Simulation summary

At the HSE06 level, the neutral Ge_Te defect in a sheet of GeTe (36-atom cell, Ge-rich) (remark: doubtful: it includes the strain energy of another functional's geometry) shows a formation energy of 1.44 eV.
At the optB88-vdW level, Al substituting for Sn in Cu2ZnSnS4 in P-42c (1 in 4) (remark: doubtful: it includes the strain energy of another functional's geometry) shows a substitution energy of -1.89 eV.
According to r²SCAN+D3(BJ), SnSi₃S₄Te₄ in P1 has a hole mass (harmonic mean over directions) of 1.418 m_e, a median energy of the optical transitions of 5.222 eV and an energy of mixing from SiSTe and SnSTe in the P21/c structure of 1.861 meV/atom.
According to HSE06, the (10-11) surface of W₇Ni₆ in R-3m (8.1 Å film) (remark: doubtful: it includes the strain energy of another functional's geometry) has a surface energy of 3.18 J/m2.
According to r2SCAN, the As_Te defect (site 1 of 5) in MgCd₅SeTe₅ in Pm (1 in 10) has a substitution energy of 1.61 eV.
At the PET-MAD-S 1.6 (machine-learned potential) level, the neutral V_Si defect (site 1 of 4) in Sn₅Ge₃Si₄ in P3m1 (36-atom cell, from the pure elements) (remark: doubtful: a label or description may not fit the structure that was computed) shows a formation energy of 0.20 eV.
According to PBEsol, Sr4Te3Se5 in P1 has a formation energy of -1.24 eV/atom.
According to PBEsol, the neutral Pᵢ defect in In₂AlP₃ in Pm (24-atom cell, from the pure elements) (remark: doubtful) has a formation energy of 2.71 eV.
At the HSE06 level, the (11-20) surface of LiRuO₃ in R-3c (5.1 Å film) (remark: doubtful: it includes the strain energy of another functional's geometry) shows a surface energy of 1.04 J/m2.
At the r2SCAN level, the neutral Ge_Cu defect (site 2 of 4) in Cu₉Al₂Ge in P4/mmm (48-atom cell, from the pure elements) shows a formation energy of 0.89 eV.
At the PBEsol+DMFT level, the neutral V_Co defect in W₆IrCo in Pm-3 (32-atom cell) shows a largest lasting moment of a d shell in the paramagnet of 0.421 μB and a largest instantaneous moment of a d shell of 1.560 μB.
According to LDA, the (110) surface of Zr₂Co₂Sn in Cmmm (7.4 Å film) has a surface energy of 2.03 J/m2.